DFT results

Calculations on CaMgZr2P4 (space group P4/mmm) with DFT (PBE) yield a lowest optical phonon at the zone centre (negative if imaginary) of 67.75 cm⁻¹. With DFT (PBE), we obtain for W3Ag (space group P2/m) a lowest optical phonon at the zone centre (negative if imaginary) of 28.81 cm⁻¹. Calculations on C2Ge5Si5 (space group Pm) with MACE-MPA-0 (machine-learned potential) yield a lowest optical phonon at the zone centre (negative if imaginary) of 66.01 cm⁻¹. With DFT (PBE), we obtain for PbMgZnN2 (space group P2/c) a lowest optical phonon at the zone centre (negative if imaginary) of -106.9 cm⁻¹.